DFT results

crystal & symmetry & system & theory & result \\
\hline
orthorhombic CaN$_2$ (calcium diazenide) & No. 63 & - & DFT (r2SCAN) & density ρ 2.63 g cm⁻³; E$_{coh}$ per atom 4.50 eV/atom; electronic density of states at the Fermi level N(E$_F$) 0.26 per eV per atom \\
BaPtI6 & R-3 & no spin & DFT (r2SCAN) & density ρ 5.57 g cm⁻³; E$_{coh}$ per atom 2.77 eV/atom \\